Computed values

HSE06 hybrid DFT run on Nb₂O(PO₄)₂ (space group Cmce, No. 64) finished: calculated minimum direct energy gap = 1.73 eV
r2SCAN meta-GGA run on TaMoC (space group P4/nmm, No. 129) finished: modulus of rigidity = 162 GPa, tensile modulus = 409 GPa, Poisson's coefficient ν = 0.27, crystallographic density D_x = 12.4 g/cm³, bulk modulus −V(∂P/∂V) = 291 GPa, elastic anisotropy (universal index) = 0.20
r2SCAN meta-GGA run on RbCa₂Ta₃O₁₀ (space group P4/mmm, No. 123) finished: electron density-of-states effective mass = 0.88 m₀, effective density of states in the conduction band at 300 K = 2.1e+19 cm^-3, energy offset of the second conduction band from the first = 0.25 eV, effective mass of holes = 3.4 m₀, m_dh* = 9.7 m₀, N_v at 300 K = 7.6e+20 cm^-3
r2SCAN meta-GGA run on Sc₆ReO₁₂ (space group R3̄, No. 148) finished: elastic constant C11 = 258 GPa, elastic constant C12 = 149 GPa, elastic constant C13 = 120 GPa, elastic constant C33 = 317 GPa, elastic constant C44 = 97.9 GPa, elastic constant C14 = -21.7 GPa